[revPBE] monoclinic HfO2 (P21/c), (010) surface, 10.3 Å film: theoretical electronic band gap = 1.74 eV; vs measured: bulk HfO2 (monoclinic, P21/c): band gap = 5.8 eV
[DFT-LDA] BiScSb2Te6 (Cm), 2D sheet, number of layers: 1 (remark: doubtful): conduction-band effective mass = 0.16 m0
[r2SCAN meta-GGA] zinc tin nitride (R3m), neutral H(i) center, 28-site supercell: theoretical energy gap between occupied and unoccupied states = 0.000 eV
[PW91] LiBaF3 (Pm-3m): mean atomic volume = 13.2 A^3/atom
[DFT (PBE)] ScLi3 (Pm-3m): ΔE_f = 0.26 eV/atom
[DFT-LDA] γ-SnF2 (P41212), (001) surface, 6.1 Å film: theoretical minimum direct energy gap = 3.065 eV
[HSE06@PBE] barium metaantimonate (P-31m): theoretical max. energy gap near E_F = 4.748 eV, theoretical energy gap between occupied and unoccupied states = 4.748 eV
[DFT (PBE)] AlInPAs (11-20) (R3m), slab thickness = 6.1 Å: EA = 4.89 eV